First-principles data

- PF2* on Al/Ir-terminated IrAl(110): rev-vdW-DF2 net QTAIM charge on the adsorbate -0.07 e, Δφ on adsorption at 1.02 nm² per adsorbate 0.15 eV, harmonic ν_max of the adsorbate 793 cm-1
- AlH3(NMe3) adsorbed on bare Ir(111), coverage 0.98 per nm², intact: r2SCAN+rVV10 (remark: at best metastable, as a reacted form is lower in r2SCAN+rVV10) net atoms-in-molecules (Bader) charge on the adsorbate 0.06 e, adsorbate-induced work function change 0.89 eV
- atomic F adsorbed on Si-terminated tetragonal MoSi2(112) precovered with 14.5 F per nm², 1.24 nm² cell: rev-vdW-DF2 (remark: the surface itself rearranges; the layer has a lower arrangement that the search missed; may include a further rebuilding of the surface) net QTAIM charge on the adsorbate -0.89 e, change in work function due to adsorption -0.17 eV, harmonic ν_max of the adsorbate 432 cm-1
- Co(iPr-dad) adsorbed on Al/Co-terminated CoAl(110), iPr-dad: 1,4-diisopropyl-1,4-diazabutadiene: rev-vdW-DF2 net QTAIM charge on the adsorbate -0.99 e, Δφ on adsorption at 1.6 nm² per adsorbate -0.92 eV, harmonic ν_max of the adsorbate 3069 cm-1
- HCl on Si(100)-(2×1) with each dimer atom capped by a single Cl, coverage 0.85 per nm², intact: r2SCAN+rVV10 net atoms-in-molecules (Bader) charge on the adsorbate 0.00 e, shift in the local vacuum level above the surface upon adsorption 0.28 eV
- HfCp2Me2 adsorbed on bare TiN(100), coverage 0.86 per nm², intact: r2SCAN+rVV10 (remark: the program warned about an electronic state) net atoms-in-molecules (Bader) charge on the adsorbate -0.06 e, adsorbate-induced work function change -0.77 eV
- SiH4 on α-cristobalite SiO2 (101) with 4.9 F per square nanometre, coverage 0.61 per nm², intact: r2SCAN+rVV10 net atoms-in-molecules (Bader) charge on the adsorbate 0.02 e, shift in the local vacuum level above the surface upon adsorption -0.05 eV
- hydroxylated α-Al2O3(0001) (15.3 bridging OH per nm²) with adsorbed VCl4, coverage 0.73 per nm², intact: r2SCAN+rVV10 (remark: a bond of the surface opens) net atoms-in-molecules (Bader) charge on the adsorbate -0.53 e, shift in the local vacuum level above the surface upon adsorption 2.07 eV, modulus of the adsorbate's Hirshfeld-projected spin magnetic moment 1.07 μ_B
- CH3C(N)CHO adsorbed on the Cu(111) surface: rev-vdW-DF2 net QTAIM charge on the adsorbate -0.85 e, Δφ on adsorption at 0.9 nm² per adsorbate -0.69 eV, harmonic ν_max of the adsorbate 3019 cm-1
- InMe3 adsorbed on bare Ta(110), coverage 0.81 per nm², intact: r2SCAN+rVV10 (remark: at best metastable, as a reacted form is lower in r2SCAN+rVV10) net atoms-in-molecules (Bader) charge on the adsorbate -0.84 e, adsorbate-induced work function change -0.68 eV
- H2O adsorbed on bare β-Ga2O3(010), coverage 0.73 per nm², intact: r2SCAN+rVV10 (remark: the surface is metastable, as it has a lower form) net atoms-in-molecules (Bader) charge on the adsorbate 0.03 e, shift in the local vacuum level above the surface upon adsorption -0.41 eV
- atomic Cl adsorbed on Si-terminated C54-TiSi2(111) precovered with 3.7 N(CH3)2 per nm², 1.36 nm² cell: rev-vdW-DF2 net QTAIM charge on the adsorbate -0.74 e, change in work function due to adsorption 0.31 eV, harmonic ν_max of the adsorbate 231 cm-1
- Co(CO)3(NO) on the Ru(0001) surface covered by one monolayer of H occupying fcc threefold hollows, coverage 0.99 per nm², intact: r2SCAN+rVV10 (remark: at best metastable, as a reacted form is lower in r2SCAN+rVV10) net atoms-in-molecules (Bader) charge on the adsorbate -0.02 e, adsorbate-induced work function change -0.07 eV
- H2S on clean monoclinic ZrO2(001), coverage 0.93 per nm², intact: r2SCAN+rVV10 (remark: the surface is metastable, as it has a lower form; at best metastable, as a reacted form is lower in r2SCAN+rVV10) net atoms-in-molecules (Bader) charge on the adsorbate 0.05 e, shift in the local vacuum level above the surface upon adsorption -0.29 eV
- SiHOH adsorbed on the Mo(111) surface: rev-vdW-DF2 net QTAIM charge on the adsorbate -0.66 e, Δφ on adsorption at 1.2 nm² per adsorbate -0.09 eV, harmonic ν_max of the adsorbate 3570 cm-1
- atomic N adsorbed on bare β-Mo2N(001), coverage 0.69 per nm²: r2SCAN+rVV10 (remark: the surface is metastable, as it has a lower form) net atoms-in-molecules (Bader) charge on the adsorbate -1.32 e, adsorbate-induced work function change 0.08 eV, modulus of the adsorbate's Hirshfeld-projected spin magnetic moment 0.00 μ_B